GGA-PBEsol run on orthorhombic AsPSr₂Zn in Cmc2₁, (100) surface, 8.4 Å slab finished: electron affinity = 2.6 eV
r²SCAN run on tetragonal BiCaIO₂ in I4mm, (100) surface, 6.0 Å slab finished: electron affinity = 3.4 eV
vdW-DF-C09 run on monoclinic CrF₄Na₂ in P2₁/c, (010) surface, 14.0 Å slab finished: electron affinity = 1.5 eV
rVV10 run on triclinic CaF₁₂Sb₂ in P1̄, sheet, 1L finished: electron affinity = 6.1 eV
HISS run on Fr2ThI6 in P-3m1, (10-10) surface, 14.5 Å film finished: electron affinity = 2.1 eV
r2SCAN+rVV10 run on cubic FeSSe in P2₁3, (001) surface, 13.8 Å slab finished: electron affinity = 4.4 eV
r²SCAN run on SrTlO2Br in P21/m, (010) surface, 4.4 Å film finished: electron affinity = 3.1 eV
DFT-LDA run on monoclinic GeO₄Ti in C2/m, (100) surface, 14.0 Å slab finished: electron affinity = 4.5 eV
HSEsol run on orthorhombic Cu₂SeSiTe₂ in Cmc2₁, (010) surface, 10.5 Å slab finished: electron affinity = 4.8 eV
r²SCAN run on monoclinic Pb₅SSe₃Te in Cm, (010) surface, 6.5 Å slab finished: electron affinity = 3.9 eV
GGA-PBEsol run on orthorhombic Al₃GaInSb₅ in Imm2, (010) surface, 4.4 Å slab finished: electron affinity = 3.9 eV
r²SCAN run on hexagonal H₆HfK₂ in P6̄2m, (101̄0) surface, 5.4 Å slab finished: electron affinity = 0.4 eV